Computed values

hexagonal indium telluride (InTe2) in P6_3/mmc / r²SCAN+D3(BJ) / mean density of states in a window of roughly ±0.2 eV centred on EF: 0.508 states/eV per atom / relative energy E_rel (reference: Cmcm structure): 155.1 meV/atom
Ti2ZnGa in P4/mmm, +3.6% biaxial strain in the (001) plane, other dimensions held / r2SCAN / avg. NN distance rNN: 2.822 angstrom / shortest Zn–X distance (X in the first shell): 2.822 angstrom / d_max from Zn to its first coordination shell: 2.932 angstrom